Q: What does r²SCAN give for an O atom (bonded to 3 In and 2 Zn at 2.14 to 2.36 Å) in amorphous InGaZnO4 (cooled at 270 K/ps) (defect-free, quenched sample 7) (remark: such values missed their lab check; a learned potential made the glass)?
A: The electric quadrupole coupling constant C_Q of the O-17 nucleus is 1.89 MHz and the electric field gradient asymmetry parameter is 0.80.